compound & space group & case & method & remark & result \\
\hline
HfZrO4 & Pc & Cr on Hf's site, net spin 3 μB at charge -1 and 4 μB at charge -2 & HISS & the host also self-traps holes; such barriers missed their lab check, and real ones can be far lower & classical barrier for hole capture at charge state -2 (configuration-coordinate diagram) 2.28 eV; nonradiative hole capture barrier in the Marcus approximation, charge state -2 before capture 1.44 eV \\
reaction Al(dmap)(CH3)2* → Al(dmap)(CH3)* + CH3* on Al/Cu-terminated η2-CuAl(001) (axes b < c < a) & - & dmap: 1-dimethylamino-2-propoxide & RPBE//rev-vdW-DF2 & - & intrinsic activation energy of the surface step, from the adsorbed reactant 0.32 eV; energy of the activated complex relative to the reactant in the gas phase 0.11 eV \\